First-principles data

Compound & System & Functional & Remark & Result \\
\hline
diamond-cubic germanium & Bi$_{\mathrm{Ge}}$–C$_{\mathrm{Ge}}$, at the measured lattice, charge -1 & DFT-r2SCAN & - & average net Bader charge of 2 germanium atoms at a distance of 4.7 Å from the defect centre -0.01 e; atoms-in-molecules (AIM) charge of one germanium atom 4.9 Å from the defect's center -0.02 e; atoms-in-molecules (AIM) charge of one germanium atom 5.4 Å from the defect's center -0.01 e \\
amorphous ternary oxide containing indium and gallium in a mole ratio of 1 to 1 & Ga atom (bonded to 4 O; 2.81 Å from the defect) at an O vacancy (charge +2; the missing O was bonded to 3 In; nearest metals In at 2.7 Å, In at 2.7 Å, Ga at 2.8 Å, In at 2.9 Å and In at 3.2 Å) & HSE06 on r²SCAN geometries & such values missed their lab check; a learned potential made the glass & ⁷¹Ga C_Q -17.3 MHz \\
alpha-gallium nitride & Mg$_{\mathrm{Ga}}$–Si$_{\mathrm{Ga}}$, charge 0, C1 symmetry, local vibrational mode: the 8th highest of 9, in a phonon gap & DFT-r2SCAN & - & fraction of the mode's kinetic energy localized on the defect's Si atom 0.42; kinetic energy distribution (KED) fraction for the more strongly contributing of 2 N atoms located 1.79 Å from the defect Si 0.12; fractional contribution to the kinetic energy of the mode from one nitrogen atom located 1.78 Å from the defect silicon 0.09; kinetic energy distribution (KED) fraction for the more weakly contributing of 2 N atoms located 1.79 Å from the defect Si 0.04; fractional contribution to the kinetic energy of the mode from one nitrogen atom located 1.74 Å from the defect silicon 0.03; fraction of the mode's kinetic energy on a nearby Mg atom 0.03 \\
amorphous InGaZnO_x (In/Ga/Zn molar ratio 5/1/6) & Ga atom (bonded to 4 O; 2.38 Å from the defect) at interstitial H (charge -1; as a hydroxyl; nearest metals Ga at 2.4 Å, In at 2.5 Å, Ga at 2.5 Å, Zn at 2.6 Å and Zn at 2.6 Å) & HSE06 on r²SCAN geometries & such values missed their lab check; a learned potential made the glass; it may ionize in a larger cell; metals trap two of the electrons, and in HSE06 such forms are almost never as stable as charge +1; includes a lasting rearrangement of the glass & ⁷¹Ga C_Q 15.5 MHz \\
clean β-Si$_3$N$_4$(0001) slab & I atom (bonded to Si, and to Si of the surface; one of 2 alike) of intact adsorbed SiH2I2, coverage 0.67 per nm² & r²SCAN on r²SCAN+rVV10 geometries & the surface is metastable, as it has a lower form; at best metastable, as a reacted form is lower & net Bader charge of the iodine atom in the ground state -0.38 e; Bader charge of I with the core hole (hole charge included) 0.10 e; ΔN$_{Bader}$ of the adsorbate (core-hole state minus ground state, overestimates charge transfer) 0.29 \\
reaction Ru(PhEt)(chd)* → Ru(cyclo[C(CHCH3)CHCHCHCHCH])(chd)* + H* on Ru(10-11) & PhEt: ethylbenzene, chd: 1,3-cyclohexadiene & rev-vdW-DF2 & this method missed its lab check; an adsorbed state has a lower form, perhaps behind a barrier & energy barrier for the surface reaction from the adsorbed initial state 0.44 eV \\
polar orthorhombic (Pca21) HfO2 with Y on 12.5% of the cation sites and compensating vacancies on 3.12% of the O sites & clamped to the polar phase's (111) plane at 0% biaxial strain, in its own lowest orientation, one quasi-random Hf28Y4O62 cell & HSE06 on r²SCAN+rVV10 geometries & not checked against measurements & calculated bandgap (counting any defect levels) 5.42 eV \\
heavily boron-doped 3C-SiC (F-43m) with 1.56% silicon-site substitution (7.6×10²⁰ cm⁻³) & periodic array of neutral dopants, at the undoped r2SCAN lattice, no spin-orbit coupling & LAK on r²SCAN geometries & the same calculation in HSE06 missed its lab check & calculated host band gap change from the same number of free holes alone (jellium countercharge, no dopant atoms) 0.021 eV; optical mass m$_{opt}$ with the acceptors replaced by host atoms and jellium at the same hole count 0.693 m_e; unscreened plasmon energy of the undoped host at matched hole density in a homogeneous neutralizing background 1.23 eV \\